Compound  Space group  Theory  Percent change of axes for 1 percent of volume (a)  Percent change of axes for 1 percent of volume (c)
Mn5Si3-type Zr5Si3  P63/mcm  r²SCAN  0.30  0.40